Simulation summary

Q: What does HSE06 on r2SCAN geometries give for an In atom (bonded to 6 O; 3.76 Å from the defect) at interstitial H (charge +1; as a hydroxyl; nearest metals Ga at 2.4 Å, Zn at 2.4 Å, Zn at 2.5 Å, Zn at 2.8 Å and Ga at 2.9 Å) in amorphous-phase InGaZnO4 (remark: such values missed their lab check, which had only other elements; a learned potential made the glass)?
A: The quadrupole coupling C_Q of ¹¹⁵In is 144 MHz.

Task: estimate the r²SCAN result for an In atom (bonded to 5 O and 1 H; to 6 O without the defect; 1.97 Å from the defect) at an O vacancy holding one H (charge +1; as H on metal; the missing O was bonded to 2 In and 1 Ga; nearest metals Ga at 1.7 Å, In at 2.2 Å, In at 2.3 Å, Zn at 2.7 Å and Zn at 3.5 Å) in amorphous oxide with a metal composition of In:Ga:Zn = 4:2:3 (remark: such values missed their lab check, which had only other elements; a learned potential made the glass).
Answer: quadrupole coupling C_Q of ¹¹⁵In 158 MHz and field-gradient asymmetry η 0.57